Simulation summary

HSE06 predicts that the As_N–Ca_Ga complex in hexagonal GaN (charge +2, spin 1/2, about C1 symmetry, nucleus: As with 1 N at 1.88 Å and 2 Ga at 2.36 to 2.38 Å, part of the defect and with the most spin) (remark: the isotropic part lacks core polarization; in a test radical the isotropic part was over 25% off the all-electron value) has a ⁷⁵As isotropic hyperfine coupling constant a_iso of 98.7 MHz and a ⁷⁵As dipolar hyperfine coupling A_dip (A∥ = A_iso + 2A_dip) of 180 MHz.